| Crystal | Symmetry | Case | Functional | Remark | Result |
|---|---|---|---|---|---|
| trigonal AlInP₂ | P3m1, No. 156 | (0001) plane strained biaxially by +1.5% | PET-MAD-S 1.6+D3(BJ) (machine-learned potential) | - | average volume per atom 23.2 Å³ per atom |
| Rb2AcLaSe4 | P2/m | - | DFT-r2SCAN | doubtful | electron effective mass m* 0.62 m0 |